DFT results

formula; case; functional; remark; E_vac − E_CBM [eV]
W₃S₄Se₂; 2D slab; HSE06@PBE; doubtful; 3.16